Calculated properties

[r²SCAN] yttrium rhodium silicide (YRh₂Si) (#194): average Bader volume of Y = 14.7 Å^3, average Bader volume of Rh = 19.5 Å^3, average Bader volume of Si = 12.4 Å^3